Computed values

formula  symmetry  system  method  single-atom hydrogen binding energy in the host [eV]  relaxation volume of one H interstitial [Å^3]
Na2LuBiTe4  P2/m  interstitial H  r2SCAN+rVV10  -1.71  3.7